Calculated properties

cubic Ag (Fm3̄m), Sc on Ag's site at the top of the slip by 1/6[11-2] on (111) / DFT (r2SCAN) / Bader charge of Sc (on the site nearest the fault plane) 1.60 e / distance from Sc to its nearest atom (on the site nearest the fault plane) 2.861 Å / Bader charge of Sc (far from the fault) 1.60 e / distance from Sc to its nearest atom (far from the fault) 2.916 Å / relaxation volume (far from the fault) 3.4 Å³
Pca2_1 Hf₀.₅Zr₀.₅O₂:(La,Gd) with 3.12% La and 3.12% Gd on the cation sublattice and 1.56% charge-compensating V_O on the O sublattice, zero external stress, one Hf₁₅Zr₁₅LaGdO₆₃ SQS supercell, one domain, index 1 for the long axis and 3 for the polar axis, pointing along P relative to fluorite / DFT (PBEsol) (remark: not checked against measurements) / elastic constant C44 81 GPa / elastic constant C55 79 GPa / elastic constant C66 112 GPa